Compound  Case  Theory  Remark  Spin-up minus spin-down electron count in the atom's Voronoi cell [electrons]  d-orbital spin population in the atom's PAW sphere [electrons]
m-hafnium(IV) oxide  aluminum–lanthanum complex (AlHf–LaHf), charge -1, spin 1/2, about C1 symmetry, nucleus: Hf with 7 O at 2.02 to 2.30 Å, 3.59 Å from the atom with the most spin  HSE06  this charge is never the stable one  -0.001  -0.002